Q: What does DFT-LDA give for K2PtI2Br2 in Cmmm (remark: doubtful: it includes the strain energy of another functional's geometry)?
A: The E_mix (ref. K2PtBr4 and K2PtI4, both P4/mmm) is -3.232 meV/atom.